Calculated properties

Compound & Symmetry & System & Method & Remark & Result \\
\hline
ScAg₈ & #139 & neutral scandium self-interstitial (Scᵢ), cell size N_atoms = 27 & PBEsol & - & DOS within ~0.4 eV of EF 0.507 states/eV per atom \\
Mg₆Sn₅Bi & #71 & - & LDA & - & DOS within ~0.4 eV of EF 0.429 states/eV per atom \\
TaCoRu & #74 & - & vdW-DF-C09 & - & DOS within ~0.4 eV of EF 1.302 states/eV per atom \\
HfZrGa6 & P4/mmm & Al substituting for Ga (next to 8 Ga and 4 Hf), 1 in 24 & PBEsol & - & DOS within ~0.4 eV of EF 0.393 states/eV per atom \\
MnB₂ & #191 & substitutional nitrogen impurity at the boron site (N_B), site fraction 1/16 & MS1 & - & DOS within ~0.4 eV of EF 0.255 states/eV per atom; total magnetic moment per cell 0.000 Bohr magnetons; maximum site-projected spin moment 2.713 Bohr magnetons \\
V₅RhSi₂ & #115 & substitutional ruthenium impurity at the rhodium site (Ru_Rh), site fraction 1/4 & AM05 & - & DOS within ~0.4 eV of EF 0.667 states/eV per atom \\
Th3P4-type La₃Se₄ & - & - & r2SCAN+D4 & - & DOS within ~0.4 eV of EF 0.718 states/eV per atom \\
Ga₃PAs₂ & #12 & - & PBEsol & - & DOS within ~0.4 eV of EF 0.470 states/eV per atom; G_Hill 29.28 GPa; isotropic Young's modulus in the Voigt–Reuss–Hill (VRH) scheme 78.99 GPa; Poisson's ratio (Hill) 0.349; longitudinal wave speed cL in a polycrystal 4.574 km s⁻¹; polycrystalline shear wave velocity 2.204 km s⁻¹ \\
FeNi₃B₂ & #5 & substitutional zinc impurity at the nickel site (Zn_Ni) (next to 4 B, 4 Fe and 7 Ni), 5.56% Zn doping & HSE12 & - & DOS within ~0.4 eV of EF 0.204 states/eV per atom; electron spin polarization in an energy window around EF -10.40 %; total magnetic moment per cell 18.88 Bohr magnetons; maximum site-projected spin moment 3.053 Bohr magnetons \\
BaIn6Ga2 & P4/mmm & - & rev-vdW-DF2 & doubtful & DOS within ~0.4 eV of EF 0.460 states/eV per atom \\
Ti₂Ru₃Ni₂Al₃ & #99 & neutral nickel monovacancy (V_Ni) (next to 8 Al, 4 Ni and 2 Ru), cell size N_atoms = 40 & HSEsol & - & DOS within ~0.4 eV of EF 0.257 states/eV per atom \\
Ba₂SrTaO₆ & #14 & - & r2SCAN & - & DOS within ~0.4 eV of EF 0.981 states/eV per atom \\